DFT results

1. cesium bromodichloride (CsBrCl2) [P63/mmc, no. 194]: LDA ΔE_f -1.30 eV/atom
2. cubic YOH [F-43m, no. 216]: r2SCAN ΔE_f -2.51 eV/atom
3. ZrKO3 [C2/m, no. 12]: rev-vdW-DF2 ΔE_f -2.72 eV/atom
4. SbAsS2F2 [Pmn21, no. 31]: SCAN+rVV10 ΔE_f -1.12 eV/atom
5. HgBaO2 [P63/mmc, no. 194]: r2SCAN ΔE_f -1.78 eV/atom
6. SnPb3Te4 [R-3m, no. 166]: MACE-MPA-0 (machine-learned potential) ΔE_f -0.40 eV/atom
7. Cu2Ga2Ge [P-3m1]: LDA ΔE_f 0.04 eV/atom
8. ZnAg2MgBa [Imm2, no. 44]: PET-MAD-S 1.6 (machine-learned potential) ΔE_f -0.19 eV/atom
9. Rb2AsF5 [I4mm, no. 107]: rSCAN ΔE_f -2.65 eV/atom
10. Al2PtNb [P4/mmm, no. 123]: SCAN (remark: doubtful: it includes the strain energy of another functional's geometry) ΔE_f -0.80 eV/atom
11. ZrHf3C4 [Pm-3m, no. 221]: PBEsol ΔE_f -1.01 eV/atom
12. Ni4GeSi [P4/mmm, no. 123]: MS0 ΔE_f -0.23 eV/atom
13. Al6WMoTi4 [C2/m, no. 12]: PET-OMat-S (machine-learned potential) ΔE_f -0.32 eV/atom
14. Ti2MoRu [Fm-3m]: r2SCAN ΔE_f -0.41 eV/atom
15. Au5AgTi2 [Cmmm, no. 65]: PBEsol ΔE_f -0.30 eV/atom
16. Sn4S6TeSe [P1, no. 1]: r2SCAN+D3(BJ) ΔE_f -0.50 eV/atom
17. HgCd2MgO4 [Cmmm, no. 65]: HSE06 ΔE_f -1.18 eV/atom
18. sodium hydroselenide (NaHSe) [I4mm, no. 107]: RPA@r2SCAN ΔE_f -0.66 eV/atom [expt.: NaHSe (II, R-3m): formation enthalpy = -27.8 kcal/mol]
19. Sr5SeS3Te [Cm, no. 8]: r2SCAN ΔE_f -2.34 eV/atom
20. IrCsSe2 [R3m, no. 160]: LDA (remark: doubtful: it includes the strain energy of another functional's geometry) ΔE_f -0.63 eV/atom
21. Lu3SeP2 [Immm]: r2SCAN ΔE_f -1.90 eV/atom
22. Sr2N2H [C2/c, no. 15]: r2SCAN+D4 (remark: doubtful: it includes the strain energy of another functional's geometry) ΔE_f -0.72 eV/atom
23. AlTaO4 [I41md]: HSE06 ΔE_f -3.00 eV/atom
24. InGeTe [R-3m, no. 166]: LDA ΔE_f -0.16 eV/atom
25. Ca4NBiTe [Cmcm, no. 63]: vdW-DF3-opt2 ΔE_f -1.31 eV/atom
26. GaInS2 [R3m]: LDA ΔE_f -0.56 eV/atom
27. Ni2PdCo2 [C2/m, no. 12]: optB86b-vdW (remark: doubtful: it includes the strain energy of another functional's geometry) ΔE_f 0.05 eV/atom
28. Sc4OSe3 [Cmmm, no. 65]: MACE-MPA-0 (machine-learned potential) ΔE_f -1.84 eV/atom
29. Ga3InAsSb3 [P3m1, no. 156]: r2SCAN ΔE_f -0.22 eV/atom
30. ZnCdGeO4 [Pmc21, no. 26]: PBEsol ΔE_f -1.35 eV/atom
31. PbTi5 [Cmmm, no. 65]: HSE06 ΔE_f -0.07 eV/atom
32. Co2Gd2Si3Ge3 [C2, no. 5]: PBEsol ΔE_f -0.69 eV/atom